Calculated properties

gaseous [AlMe2Cl]2, name: chlorodimethylaluminium dimer by ωB97X-D3(BJ) → vibrational zero-point energy 4.024 eV
polar o-Hf0.5Zr0.5O2 with 6.25% of the cations replaced by Mn and 3.12% of the O sites left vacant as compensation, relaxed lattice parameters and positions (zero stress), one Hf15Zr15Mn2O62 SQS, no configurational averaging by HSE06 on r2SCAN+rVV10 geometries (remark: not checked against measurements) → calculated bandgap energy (counting any defect levels) 3.58 eV
the gas-phase protolysis Al(CH3)2Cl + HN(CH3)2 → Al(N(CH3)2)(CH3)2 + HCl by r2SCAN-D4//ωB97X-D3(BJ) → reaction enthalpy ΔH_r (298 K) 74.8 kJ/mol
amorphous Ga-Zn oxide (Ga:Zn = 2:1), Ga atom (neighbours O at 1.86, 1.89 and 1.91 Å; nearest metal Zn at 2.80 Å; 2.72 Å from the defect) with the most spin in its sphere at an O vacancy holding one H (charge 0; as H on metal; the missing O was bonded to 2 Ga and 1 Zn; nearest metals Zn at 1.9 Å, Ga at 2.0 Å, Ga at 2.5 Å, Ga at 2.7 Å and Ga at 3.2 Å) by LAK on r2SCAN geometries (remark: not checked against measurements; a learned potential made the glass; the isotropic part lacks core polarization; this form is never the stable one in HSE06) → A_iso(⁶⁹Ga) 3411 MHz, ⁶⁹Ga hyperfine tensor principal component with the smallest absolute value 3333 MHz, ⁶⁹Ga hyperfine principal value (intermediate in magnitude) 3335 MHz, largest-magnitude principal component of the gallium-69 hyperfine interaction 3564 MHz
the reaction Mo((CH3)3CN)2(N(CH3)2)2* → Mo((CH3)3CN)2(N(CH3)2)* + N(CH3)2* on Mo(110) precovered with 9.1 O per nm², 1.75 nm² cell by RPBE//rev-vdW-DF2 (remark: the saddle has no imaginary mode on a rigid slab; the top lies below the separated reactants or products) → transition-state energy referenced to the vapor-phase reactant 1.40 eV, transition-state destabilisation relative to the clean surface, both energies referenced to the gas (positive = less stable) 1.19 eV
O vacancy close to the interface between SiO2 and 4H-SiC(11-20), 3.0 Å deep in the a-SiO2 layer measured from interface 2, bonded to 2 Si by TASK (remark: one site in one model; a metastable level in HSE06; the same calculation in HSE06 missed its lab check) → (+2/+1) charge transition level above the VBM of 4H-SiC 0.32 eV
W(001)/o-Hf0.5Zr0.5O2/W(001) heterostructure with excess O at an areal density of 6.0 nm⁻², F on O's site (1.9 Å into the orthorhombic Hf0.5Zr0.5O2 from the electrode's outer plane that the polarization points away from; nearest its centre are F at 0.0 Å, Hf at 2.2 Å and W at 2.3 Å) in a stack by PBEsol on r2SCAN geometries (remark: atoms' shifts narrowly missed their lab check; one small model of the interface; the stack has a lower, rebuilt form) → initial-state shift in the 3d binding energy of one zirconium atom caused by the defect centered 3.7 Å away -0.03 eV, initial-state shift in the 1s binding energy of one oxygen atom caused by the defect centered 3.8 Å away 0.08 eV
H2O* → OH* + H* on Al/Ni-terminated NiAl(110) by r2SCAN+rVV10//rev-vdW-DF2 (remark: the same calculation in rev-vdW-DF2 missed its lab check) → activation energy (E_a) relative to the adsorbed reactant state 0.60 eV, transition-state energy referenced to the vapor-phase reactant -0.04 eV
clean (001) surface of C54-type TiSi2, HfCl4 adsorbed on a full inhibitor layer of acetic acid (bound by AcOH → C2H3O2* + H*; 3.2 per nm²), less one molecule per cell,, 1.57 nm² supercell, gas pressure 10 Pa by transition-state theory on rev-vdW-DF2//r2SCAN+rVV10 (remark: not checked against measurements; the slab has a lower form; with estimated vibrations) → common logarithm of the fraction of sites occupied by the intact molecule at equilibrium at 250 °C, disregarding reactions 0.0
F_O in amorphous In-Zn oxide (In:Zn = 5:1) by HSE06 (remark: a learned potential made the glass; not checked against measurements; the sites that gave a value needn't be typical) → site-to-site standard deviation of the oxygen vacancy filling energy (from ½F2, charge +2 → +1, E_F at the conduction band minimum) 0.50 eV, site-to-site standard deviation of the oxygen vacancy filling energy (from ½F2, charge 0 → +1, E_F at the conduction band minimum) 0.72 eV
aqueous cleavage of the Si-Si bond of Si(OSiH3)3-SiH3 (a cluster model of silicon under its native oxide) by HF, 3 additional explicit water molecules, 1 M etchant, associative mechanism by ωB97M-V/SMD//B3LYP-D4 (remark: this method missed its lab check) → Δ‡G at 25 °C (greatest increase from the reactants or any preceding local minimum) 99.8 kJ/mol, per-bond log10 TST rate (rate in s⁻¹) for 1 M etchant at T = 25 °C -4.7, log10 k_Eyring (second order, per bond, k in L mol⁻¹ s⁻¹, dilute limit, 25 °C) -4.7
Ti(NH3)F3* → Ti(NH2)F3* + H* on N/Ti-terminated TiN(100) by r2SCAN+rVV10//rev-vdW-DF2 (remark: the same calculation in rev-vdW-DF2 missed its lab check) → activation energy (E_a) relative to the adsorbed reactant state 0.49 eV
monoclinic vanadium tetrafluoride [#14] by rev-vdW-DF2 (remark: has imaginary modes; open d shells are described poorly without a U) → closest F–F separation 2.597 Å, d_min(F-V) 1.739 Å
As dangling bond, one As, one Ga and one In backbond, near the Al2O3/In0.5Ga0.5As(001) interface with As-terminated In0.5Ga0.5As, 1.3 Å into the In0.5Ga0.5As from interface 1, the upper As-terminated (001) face of In0.5Ga0.5As against Al2O3, total charge +1, reaction: As-H + H in a bond of the channel → bare As + H2 by r2SCAN (remark: one path at one site in one model; the bonds that change differ from those named; the reactants have a lower arrangement; a lower spin state wasn't relaxed; not checked against measurements) → forward energy barrier 1.60 eV, energy difference between final and initial states, E_f − E_i 0.85 eV
one germanium atom incorporated substitutionally on the silicon sublattice of tetragonal MoSi2 at 4.5 Å below the Mo/Si-terminated (110) surface by rev-vdW-DF2 (remark: this method missed its lab check on pure metals) → energy to replace one silicon atom with germanium using the elemental solids as reservoirs 0.63 eV
isolated Cu adatom on W(110) with 25% Ga in the top layer by r2SCAN+rVV10 (remark: the added element's arrangement is assumed) → nearest W neighbor distance at the minimum-energy binding site 2.51 Å, z_ad − z_top(clean) at the lowest-energy site 1.50 Å, Bader charge at the lowest-energy site -0.24 e, adatom local spin magnetic moment, magnitude, by Hirshfeld analysis at the energetically most favorable site 0.00 μ_B
Co substituting for Si at the Σ5 (310)[001] symmetric tilt grain boundary in fluorite CoSi2, one antisite atom per 0.89 nm² by RPBE (remark: not checked against measurements; the antisite atom relaxes over 1 Å off that site) → lowest segregation energy, referenced to a substitutional site in bulk CoSi2 (negative values favour segregation) -1.23 eV
tetragonal ZrNi2Al5 [#139], at the r2SCAN equilibrium geometry by HSE06 → mean Fermi velocity v_F 7.49 ×10⁵ m/s
non-crystalline In-Ga oxide of metal composition In:Ga = 2:1, In atom (with a share of the trapped electrons; neighbours O at 2.08, 2.12 and 2.22 Å; nearest metal In at 2.79 Å; 1.71 Å from the defect) at an O vacancy (charge 0; the missing O was bonded to 3 In and 1 Ga; nearest metals In at 1.7 Å, In at 2.0 Å, Ga at 2.2 Å, In at 2.7 Å and Ga at 3.3 Å) by r2SCAN (remark: not checked against measurements; a learned potential made the glass; includes a lasting rearrangement of the glass; with the core hole its sign may differ) → initial-state indium 1s core-electron binding energy minus its mean value in the film without defects 0.49 eV, In 1s binding energy shift without final-state effects, relative to the same atom in the absence of the defect 0.15 eV
ferroelectric lithium niobate, Ge_Nb defect by DD-RSH-CAM (remark: this method missed its lab check) → (3+/2+) thermodynamic transition level above the valence band edge 2.31 eV, (3+/2+) thermodynamic transition level below the conduction band edge 3.98 eV, (2+/-) thermodynamic transition level above the valence band edge 2.31 eV, (2+/-) thermodynamic transition level below the conduction band edge 3.98 eV
CH2C(CH)N adsorbed on the NiSi (010) facet terminated by nickel and silicon (b axis shortest, c axis longest) by RPBE//rev-vdW-DF2 (remark: the same calculation in rev-vdW-DF2 missed its lab check) → energy of formation from CH4(g), NH3(g) and H2(g) 4.61 eV
Ga2O3 (amorphous), O atom (bonded to 3 Ga; 3.47 Å from the defect) at an O vacancy holding two H (charge +2; as one H on metal and a hydroxyl; the missing O was bonded to 4 Ga; nearest metals Ga at 1.8 Å, Ga at 2.1 Å, Ga at 2.2 Å, Ga at 2.4 Å and Ga at 3.3 Å) by HSE06 on r2SCAN geometries (remark: such values missed their lab check; a learned potential made the glass) → ¹⁷O QCC (C_Q) 3.82 MHz
otherwise H-covered Si(001)-2×1, band of the symmetric stretch of H bonded to B and Si (mixed with the antisymmetric stretch of H bonded to B and Si; one mode per cell) at the reacting site after the step B2H6(g) → BH3* + BH3(g) (at the two atoms of one dimer (bare Si and bare Si)), 2.4 nm² cell by PBEsol (remark: the product may have lower forms) → harmonic normal-mode frequency 1633 cm-1
surface reaction BN(ads) → B(ads) + N(ads) on Co/Si-terminated CoSi(100) by optB88-vdW//rev-vdW-DF2 (remark: not checked against measurements) → ΔE of reaction with adsorbates at infinite separation 1.34 eV